{"formula": "monoclinic Cd4Mn2Ba3Sb6", "sg": "C2/m, monoclinic", "case": "transition: Néel", "xc": "r2SCAN+rVV10 fit to orders, Monte Carlo", "Néel temperature by the fit to orders [K]": 64}